When TaNiGa [F-43m] (-1% biaxial strain in the (001) plane) is calculated with optB88-vdW, the lowest optical phonon at the zone centre (negative if imaginary) is 189.4 cm⁻¹.
When Pd3 W1 [I4/mmm] (on the lattice of NbPd3) is calculated with DFT-HSE06, the lowest optical phonon at the zone centre (negative if imaginary) is 101.5 cm⁻¹.
We ran DFT-r2SCAN on Cr3Si-type V3Pt (+2.4% biaxial strain in the (001) plane, other dimensions held) and found that its lowest optical phonon at the zone centre (negative if imaginary) is 85.89 cm⁻¹.
We ran DFT-r2SCAN on defect chalcopyrite MnGa2Se4 (-1.2% biaxial strain in the (001) plane) and found that its lowest optical phonon at the zone centre (negative if imaginary) is 74.98 cm⁻¹.
When BaGaBO3F2 [P63/m] is calculated with DFT-PBEsol, the lowest optical phonon at the zone centre (negative if imaginary) is 72.75 cm⁻¹, the mean lattice thermal conductivity at 300 K is 1.764 W/(m K), the lattice thermal conductivity across the c axis at 300 K is 1.742 W/(m K), the lattice thermal conductivity along the c axis at 300 K is 1.807 W/(m K) and the mean lattice thermal conductivity at 300 K with a single isotope of each element is 1.781 W/(m K).
When MgHg3O4 [I4/mmm] is calculated with DFT-PBEsol, the lowest optical phonon at the zone centre (negative if imaginary) is 49.57 cm⁻¹, the reflectance at 589 nm is 26.73 %, the refractive index at 589 nm is 2.822, the extinction coefficient at 589 nm is 0.893, the refractive index at 193 nm is 1.681 and the extinction coefficient at 193 nm is 0.833.
When Ge1 Si4 Sn1 [P3m1] is calculated with PET-OMAD-S (machine-learned potential), the lowest optical phonon at the zone centre (negative if imaginary) is 52.36 cm⁻¹, the mean lattice thermal conductivity at 300 K is 29.57 W/(m K), the lattice thermal conductivity across the c axis at 300 K is 34.45 W/(m K), the lattice thermal conductivity along the c axis at 300 K is 19.80 W/(m K) and the mean lattice thermal conductivity at 300 K with a single isotope of each element is 33.10 W/(m K).
We ran DFT-r2SCAN on Mn2 Nb1 Sc1 [P4/mmm] and found that its lowest optical phonon at the zone centre (negative if imaginary) is 115.1 cm⁻¹.
When Sb3AlNAs3 [Cm] (-3% biaxial strain in the (001) plane) is calculated with DFT-r2SCAN (remark: doubtful: it relaxed to a cell whose proportions differ from the given one's by over 8%), the lowest optical phonon at the zone centre (negative if imaginary) is 27.98 cm⁻¹.
We ran DFT-r2SCAN on Cl1 F1 K2 [R-3m] and found that its lowest optical phonon at the zone centre (negative if imaginary) is 109.2 cm⁻¹.
When Hf1 N1 Sc2 [Immm] (+1.2% biaxial strain in the (001) plane) is calculated with PET-OMat-S (machine-learned potential), the lowest optical phonon at the zone centre (negative if imaginary) is 146.0 cm⁻¹.
When C1 N2 Nb6 [P-31m] is calculated with DFT-HSE06, the lowest optical phonon at the zone centre (negative if imaginary) is 166.1 cm⁻¹.
When Br6 Cu2 Mo1 [R-3] (+2.4% biaxial strain in the (0001) plane, other dimensions held) is calculated with rVV10, the lowest optical phonon at the zone centre (negative if imaginary) is 42.97 cm⁻¹.
When Fe3 Pb1 Si2 [P-6m2] is calculated with DFT-r2SCAN, the lowest optical phonon at the zone centre (negative if imaginary) is 109.9 cm⁻¹.
We ran PET-OMAD-S (machine-learned potential) on Mg2 Sc1 Y3 [P4/mmm] (-1.5% uniaxial strain along [100]) and found that its lowest optical phonon at the zone centre (negative if imaginary) is 79.12 cm⁻¹.
When Al3 Ca1 Fe2 [P4/mmm] (+3.38% shear strain between [110] and [001]) is calculated with DFT-PBEsol (remark: doubtful: it relaxed to a cell whose proportions differ from the given one's by over 8%), the lowest optical phonon at the zone centre (negative if imaginary) is 137.6 cm⁻¹.
When Ba1 Ge1 Li2 S2 Se2 [Fmm2] (on the lattice of Li2PbGeSe2S2) is calculated with DFT-r2SCAN, the lowest optical phonon at the zone centre (negative if imaginary) is 71.22 cm⁻¹.
We ran DFT-PBEsol on ordered Cs0.5Li0.5TaO3 [Pmm2] and found that its lowest optical phonon at the zone centre (negative if imaginary) is 76.15 cm⁻¹, its mean electronic relative permittivity is 5.033, its mean lattice thermal conductivity at 300 K is 6.886 W/(m K), its mean lattice thermal conductivity at 300 K with a single isotope of each element is 6.901 W/(m K) and its long-wavelength refractive index (mean over directions) is 2.244.
We ran DFT-PBEsol on Ni1 O2 Pd1 [R-3m] and found that its lowest optical phonon at the zone centre (negative if imaginary) is 147.6 cm⁻¹.
When Ge1 Ni1 [P4/nmm] (-4.5% biaxial strain in the (110) plane, other dimensions held) is calculated with HISS, the lowest optical phonon at the zone centre (negative if imaginary) is 129.0 cm⁻¹.
We ran DFT-HSE06 on chalcostibite CuSbS2 [Pnma] (+3.6% uniaxial strain along [100], other dimensions held) and found that its lowest optical phonon at the zone centre (negative if imaginary) is 36.90 cm⁻¹.
We ran DFT-PBEsol on ordered HfTa1.5Nb0.5C3 [P-3m1] and found that its lowest optical phonon at the zone centre (negative if imaginary) is 81.93 cm⁻¹, its resistivity from phonons at 300 K (in the basal plane) is 22.37 μΩ cm, its resistivity from phonons at 300 K (along c) is 22.63 μΩ cm, its electron-phonon coupling constant λ is 0.574 and its electrons' mean free path at 300 K is 5.792 nm.
We ran MACE-MPA-0+D3(BJ) (machine-learned potential) on Be3Zn2Se5 [R3m] and found that its lowest optical phonon at the zone centre (negative if imaginary) is 40.64 cm⁻¹.
When Pb2 Sr1 Te3 [P-3m1] is calculated with DFT-PBEsol, the lowest optical phonon at the zone centre (negative if imaginary) is 45.54 cm⁻¹.
When WMo4 [R-3m] is calculated with DFT-r2SCAN, the lowest optical phonon at the zone centre (negative if imaginary) is 178.4 cm⁻¹.
We ran PET-OMat-S (machine-learned potential) on Ag1 Cu1 In1 S4 Tl1 [I-4] (on the lattice of AgCuTlInSe4) and found that its lowest optical phonon at the zone centre (negative if imaginary) is 35.21 cm⁻¹.
When Al4 As3 N1 [Amm2] (+3% biaxial strain in the (010) plane, other dimensions held) is calculated with PET-OMAD-S (machine-learned potential), the lowest optical phonon at the zone centre (negative if imaginary) is -123.9 cm⁻¹.
When Cd2 Mg1 S3 [I-4m2] (+1% uniaxial strain along [001]) is calculated with DFT-r2SCAN, the lowest optical phonon at the zone centre (negative if imaginary) is 51.81 cm⁻¹, the mean lattice thermal conductivity at 300 K is 9.907 W/(m K), the lattice thermal conductivity across the c axis at 300 K is 10.88 W/(m K) and the mean lattice thermal conductivity at 300 K with a single isotope of each element is 10.21 W/(m K).
We ran DFT-r2SCAN on Cu1 Se2 Y1 [P2/m] and found that its lowest optical phonon at the zone centre (negative if imaginary) is 73.71 cm⁻¹, its mean lattice thermal conductivity at 300 K is 2.427 W/(m K) and its mean lattice thermal conductivity at 300 K with a single isotope of each element is 2.437 W/(m K).
When MgZnSeTe [R3m] is calculated with PET-OMAD-S (machine-learned potential), the lowest optical phonon at the zone centre (negative if imaginary) is 43.38 cm⁻¹, the mean lattice thermal conductivity at 300 K is 10.45 W/(m K), the lattice thermal conductivity across the c axis at 300 K is 11.28 W/(m K), the lattice thermal conductivity along the c axis at 300 K is 8.769 W/(m K) and the mean lattice thermal conductivity at 300 K with a single isotope of each element is 10.78 W/(m K).
We ran DFT-r2SCAN on S3 Sc2 [Immm] (on the lattice of Sc2Se3) and found that its lowest optical phonon at the zone centre (negative if imaginary) is 86.53 cm⁻¹.
When F6 Fe1 V1 [Fm-3m] (on the lattice of FeNbF6) is calculated with PET-OMat-S (machine-learned potential), the lowest optical phonon at the zone centre (negative if imaginary) is 100.4 cm⁻¹.